MnScThO5 (Pc)
functional: r2SCAN+U
calculated density: 6.92 g/cm3
formation energy with respect to competing phases: 71 meV per atom

SnFe2CdAg4O8 (P1)
functional: r2SCAN
calculated density: 6.90 g/cm3
formation energy with respect to competing phases: 14 meV per atom
energy of cohesion: 4.08 eV atom⁻¹

MoWTa3 (C2/m)
functional: r2SCAN
calculated density: 16.07 g/cm3
formation energy with respect to competing phases: -2 meV per atom
energy of cohesion: 7.63 eV atom⁻¹
N(E_F): 0.76 per eV per atom

Sn2Ga2O5 (P21/c)
functional: r2SCAN+rVV10
calculated density: 6.35 g/cm3
formation energy with respect to competing phases: 39 meV per atom
energy of cohesion: 4.83 eV atom⁻¹

MoBiSbSe5 (P-1)
functional: r2SCAN+rVV10
calculated density: 6.65 g/cm3
formation energy with respect to competing phases: 46 meV per atom
energy of cohesion: 3.57 eV atom⁻¹

NbTa2O8 (C2/m)
functional: r2SCAN
calculated density: 6.61 g/cm3
formation energy with respect to competing phases: 44 meV per atom
energy of cohesion: 6.94 eV atom⁻¹

Zn2Y2O5 (R-3m)
functional: r2SCAN
calculated density: 5.21 g/cm3
formation energy with respect to competing phases: 294 meV per atom
energy of cohesion: 5.40 eV atom⁻¹
N(E_F): 0.20 per eV per atom

Fe4SrSi2P2 (P4/nmm)
functional: r2SCAN
calculated density: 5.35 g/cm3
formation energy with respect to competing phases: 36 meV per atom
energy of cohesion: 4.59 eV atom⁻¹
N(E_F): 0.21 per eV per atom

TiSeF8 (P-1)
functional: r2SCAN+rVV10
calculated density: 2.90 g/cm3
formation energy with respect to competing phases: 2 meV per atom
energy of cohesion: 4.21 eV atom⁻¹

LaTiSbS6 (P6322)
functional: r2SCAN+rVV10
calculated density: 3.46 g/cm3
formation energy with respect to competing phases: 202 meV per atom
energy of cohesion: 4.50 eV atom⁻¹

YZrAsS5 (P21)
functional: r2SCAN+rVV10
calculated density: 4.20 g/cm3
formation energy with respect to competing phases: 97 meV per atom
energy of cohesion: 5.01 eV atom⁻¹

K15BiO20P4 (I-4)
functional: r2SCAN
calculated density: 2.95 g/cm3
energy of cohesion: 4.30 eV atom⁻¹